Calculated properties

Compound; Symmetry; Theory; Remark; Volume [Å³ per atom]
Ga5Sb3Se3; Pmm2; LDA; -; 26.8
Tl2ReCl2Br4; C2/m; GGA-PBEsol; not the ground state; 28.2